Task: estimate the HSE06 + SOC result for lithium cerium phosphide (Li2CeP2) in P-3m1 (remark: The electrons are so heavy that they may hop rather than move in bands, which the calculation assumes).
Answer: carrier concentration n = p in the undoped material at 900 K 2.7e+17 cm⁻³

Q: What does DFT-r2SCAN give for magnesium cadmium oxide (Mg2CdO3) in P-3m1 (600 K)?
A: The lattice thermal conductivity is 5.0 W m⁻¹ K⁻¹, the isotopically pure lattice thermal conductivity is 5.0 W m⁻¹ K⁻¹, the κph with boundary scattering for 100 nm grains is 4.1 W m⁻¹ K⁻¹, the thermal diffusivity due to phonons is 1.3 mm²/s, the isochoric heat capacity Cv is 3.70 MJ/(m³ K) and the heat-capacity-weighted mean anharmonic linewidth relative to frequency (%) is 4.6.

Q: What does r²SCAN + SOC give for holes in lutetium scandium oxide (LuScO3) in Pnma?
A: The thermopower S with 1e+18 carriers/cm³ at 900 K is 861 uV/K, the thermopower S with 1e+19 carriers/cm³ at 900 K is 663 uV/K, the thermopower S with 1e+20 carriers/cm³ at 900 K is 464 uV/K and the thermopower S with 1e+21 carriers/cm³ at 900 K is 267 uV/K.

Q: What does r²SCAN+rVV10 give for yttrium aluminum selenide (YAlSe3) in Pm?
A: The pressure coefficient of the highest-frequency mode is 8.8 cm-1/GPa, the Grüneisen parameter γi of the highest-wavenumber mode is 0.65, the lowest mode gamma of vibrations at 50 cm-1 or higher is -0.2 and the elastic bulk modulus is 31 GPa.

Task: estimate the r²SCAN + SOC result for holes in barium copper sulfide (Ba2Cu2S3) in C2/m (remark: The undoped crystal's own electrons and holes change the coefficient by 10 μV/K or more up to 10¹⁸ per cm³ at 600 K and up to 10¹⁹ at 900 K, and the second set's often at heavier doping and lower temperature too. Those values, of which some even have their sign reversed, hang on the gap, and on giving electrons and holes the same relaxation time. r2SCAN usually makes a gap too narrow. HSE06 gives these bands a gap of 1.49 eV).
Answer: maximum power factor divided by relaxation time at 300 K with a Seebeck coefficient magnitude of at least 100 μV/K 8.8 ×10¹⁰ W/(m K² s)

Q: What does DFT-r2SCAN give for Al2SrSiO3N2 in P212121?
A: The strongest IR peak position is 788 cm^-1, the infrared intensity IIR of the strongest IR-active phonon is 838 km/mol, the total IR intensity is 7350 km/mol and the highest polar LO phonon frequency is 1035 cm^-1.

Task: estimate the r²SCAN+U result for CrHfNbO6 in P42nm (at 600 K).
Answer: cutoff frequency for 50% of the phonon heat transport in 100 nm grains 86 cm^-1 and cutoff frequency for 90% of the phonon heat transport in 100 nm grains 283 cm^-1

Task: estimate the DFT-r2SCAN result for magnesium zinc fluoride (Mg2ZnF6) in P-3m1 (600 K).
Answer: intragrain lattice thermal conductivity along a for a grain size of 100 nm 2.4 W m⁻¹ K⁻¹, single-grain lattice thermal conductivity κl (b axis, 100 nm grain) 2.4 W m⁻¹ K⁻¹ and lattice thermal conductivity along the c axis within a single 100 nm grain 1.7 W m⁻¹ K⁻¹